{"formula": "rearranged form of bare monoclinic HfO2(001), then modified (added HCl: 0.9 per nm²)", "case": "recoil ejection of Hf from the surface, kick along the outward normal to Hf, 5 Hf-O and 1 Hf-Cl bonds to the surface, 1.97 Å below the highest atom, 1.06 nm² cell at 0 K", "xc": "r2SCAN+rVV10 on r2SCAN geometries", "remark": "not checked against measurements", "frozen-geometry removal energy E_rem of neutral Hf [eV]": 24.56}